Computed values

- Ag2Zn2In2Te3Se3 (P1): HISS ΔE_mix vs. Cm AgZnInTe3 and Cm AgZnInSe3 13.45 meV/atom